{"formula": "Ta2VN3", "sg": "No. 189", "xc": "PBEsol", "heat of formation [eV per atom]": -1.3}